{"compound": "Mg2PtSn", "space_group": "P4/mmm", "system": "(110) surface, 6.6 Å film", "method": "vdW-DF2", "surface energy per unit area [J/m2]": 0.6}
{"compound": "BiRu2Sc(110) surface", "space_group": "Fm-3m, #225", "system": "thickness t = 6.8 Å", "method": "HSE12s+SOC", "remark": "doubtful: it includes the strain energy of another functional's geometry", "surface energy per unit area [J/m2]": 1.8}
{"compound": "Sc2Te3(100) surface", "space_group": "Fddd, #70", "system": "thickness t = 4.1 Å", "method": "GGA-PBEsol", "surface energy per unit area [J/m2]": 0.6}
{"compound": "LaNi4Ge2", "space_group": "I4/mcm", "system": "(101) surface, 7.8 Å film", "method": "GGA-PBEsol", "surface energy per unit area [J/m2]": 1.6}
{"compound": "Pd2Ge", "space_group": "I4/mmm", "system": "(100) surface, 13.9 Å film", "method": "GGA-PBEsol", "surface energy per unit area [J/m2]": 1.3}
{"compound": "GaRh2Sc4(0001) surface", "space_group": "R-3m, #166", "system": "thickness t = 21.8 Å", "method": "PET-MAD-S 1.6 (machine-learned potential)", "surface energy per unit area [J/m2]": 1.1}
{"compound": "In2Ni4Sr(100) surface", "space_group": "I4/mcm, #140", "system": "thickness t = 7.8 Å", "method": "SevenNet-0 (machine-learned potential)", "surface energy per unit area [J/m2]": 0.9}
{"compound": "GaP(0001) surface", "space_group": "R-3m, #166", "system": "thickness t = 19.1 Å", "method": "WC", "remark": "doubtful: it includes the strain energy of another functional's geometry", "surface energy per unit area [J/m2]": 1.6, "measured": "GaP (F-43m): surface energy 0.94 J/m² ((110) face, fracture energy, fracture experiments)"}